DFT results

* Sc$_2$MoO$_6$ (scandium molybdenum oxide) (P4$_2$/mnm): r²SCAN+D3(BJ)-ATM direction-averaged hole mass m$_h$ (harmonic mean) 2.192 m_0
* intermetallic Ti$_2$Ni$_9$Zn (P4/mmm), neutral titanium antisite on the zinc site (TiZn), vs. pure elements, 48 atoms/cell: PBEsol defect formation energy -1.53 eV
* intermetallic Co$_6$Ni$_3$Cu (Amm2): vdW-DF-C09 electronic density of states near the Fermi level (within about 0.4 eV) 1.088 states/eV per atom, spin polarisation near the Fermi level -67.41 %, highest spin magnetic moment among all atomic sites 1.607 Bohr magnetons
* intermetallic Hf$_2$MnIr (Fm$\bar{3}$m): PBEsol unit cell dimension a 6.362 Å
* FeNi$_3$P$_2$ (iron nickel phosphide) (C2/c), (001) face, 10.3 Å thin film: SevenNet-0 (machine-learned potential) surface energy per unit area 1.13 J/m²
* Mg$_3$SnSe$_4$ (magnesium tin selenide) (I$\bar{4}$2m), (100) face, 9.2 Å thin film: r2SCAN work function 5.49 eV
* SrTa$_4$O$_{11}$ (strontium tantalum oxide) (P6$_3$22), scandium dopant on a tantalum site (ScTa) (site 1 of 2), substitution level 1/8: optPBE-vdW cell spin magnetic moment 2.002 Bohr magnetons, highest spin magnetic moment among all atomic sites 0.121 Bohr magnetons
* AgCd$_2$AlS$_4$ (silver cadmium aluminum sulfide) (I$\bar{4}$2m), mercury dopant on an aluminum site (HgAl), substitution level 1/4: RS-DDH computed maximum bandgap in the neighbourhood of the Fermi energy 1.658 eV, computed HOMO-LUMO gap 0.000 eV, highest spin magnetic moment among all atomic sites 0.149 Bohr magnetons